Computed values

1. Hf2Pd2Cu2InGa [P-4m2, No. 115]: r2SCAN wavelength of the reflectance dip 420 nm, reflectivity at the bottom of the spectral dip 35 %